{"formula": "CuMoO4-III", "sg": "P-1", "case": "Hf substituting for Cu, 1 in 4", "xc": "DFT (r2SCAN)", "remark": "not the ground state; doubtful", "substitution energy [eV]": -8.0}
{"formula": "AsCu3Te4(010) surface", "sg": "No. 31", "case": "film thickness 14.3 Å", "xc": "DFT (PBEsol)", "calculated band gap [eV]": 0.0}
{"formula": "GaAl5PAs5", "sg": "Pmm2", "xc": "TPSS", "calculated widest gap near the Fermi level [eV]": 1.451, "calculated gap between filled and empty levels [eV]": 1.451}
{"formula": "BiCCaLa2", "sg": "No. 123", "xc": "vdW-DF-cx", "remark": "doubtful: it includes the strain energy of another functional's geometry", "formation energy [eV/atom]": -0.6}
{"formula": "rhombohedral Ni3Se2(0001) surface", "case": "film thickness 4.7 Å", "xc": "DFT (r2SCAN)", "surface energy [J/m2]": 1.3}
{"formula": "Co2Ga2Sn", "sg": "No. 164", "case": "neutral V_Ga, 30-atom host supercell", "xc": "DFT (r2SCAN)", "density of states within about 0.4 eV of the Fermi level [states/eV per atom]": 0.723, "spin polarisation near the Fermi level [%]": -32.92}
{"formula": "Cs4CuRbSb2", "sg": "No. 166", "case": "neutral Cu_Sb, 32-atom host supercell", "xc": "DFT (r2SCAN)", "mean outward shift of the defect site's first shell of neighbours [Å]": 0.231, "largest shift of a host atom [Å]": 0.657}
{"formula": "Hf2NTi(010) surface", "sg": "No. 71", "case": "film thickness 6.1 Å", "xc": "vdW-DF2", "density of states within about 0.2 eV of the Fermi level [states/eV per atom]": 0.757}
{"formula": "Al3In2P5", "sg": "No. 8", "case": "neutral V_P (site 3 of 5), 30-atom host supercell", "xc": "DFT (PBEsol)", "calculated widest gap near the Fermi level [eV]": 0.687, "calculated gap between filled and empty levels [eV]": 0.000}
{"formula": "BiHf2Pd9", "sg": "No. 123", "case": "neutral Bi_Pd (site 1 of 4), 24-atom host supercell", "xc": "DFT (r2SCAN)", "density of states within about 0.4 eV of the Fermi level [states/eV per atom]": 0.299}
{"formula": "Al3AuSi2Y3(10-10) surface", "sg": "No. 189", "case": "film thickness 6.0 Å", "xc": "DFT (r2SCAN)", "mean distance to the nearest neighbour [Å]": 2.747, "distance between the film's outermost nuclei [Å]": 4.973, "shortest distance between two atoms [Å]": 2.614}
{"formula": "hexagonal GaO3Y", "sg": "No. 185", "case": "Te_Ga, 1 in every 6 substituted", "xc": "hybrid DFT (HSE06)", "remark": "doubtful: a missing or small moment may come from starting with too little spin, or none", "calculated widest gap near the Fermi level [eV]": 1.387, "calculated gap between filled and empty levels [eV]": 0.000, "net spin moment of the cell [μB]": 0.000, "largest spin moment on one atom [μB]": 0.000}